| crystal | space group | functional | incompressibility [GPa] |
|---|---|---|---|
| La2O5Pd2 | P4_2/m, No. 84 | DFT (r2SCAN) | 144 |